- (2×2)-O_fcc/Ir(111) at θ_O = 0.25, surface Ir atom (bonded to H and 9 Ir, and to Si of the adsorbate; 1.1 Å below the adsorbate-free surface's top heavy atom) beside reacted SiH3(NMe2) (split into C2H7NSi (on Ir and O), H (on Ir) and OH (with O from the slab, with no bond to the surface)), coverage 0.98 per nm²: r2SCAN+rVV10 (remark: other products may be lower) internuclear distance of the iridium-hydrogen bond 1.77 Å, shortest Ir-Ir bond distance 2.70 Å, maximum bond distance r_max(Ir–Ir) 2.81 Å, length of the Ir-Si bond to the adsorbed species 2.32 Å